r2SCAN molecular dynamics run on bare Fe(100), recoil ejection of Fe from the surface, kick along the outward normal to the Fe atom, which has 9 Fe-Fe bonds to the surface and is outermost, 0.65 nm² cell at 0 K, one trajectory after a recoil of 5.865 eV finished: E_kin,⊥ of the Fe atom at 137.11 fs = 0.56 eV, E_kin,⊥ of the Fe atom at 170.74 fs = 0.44 eV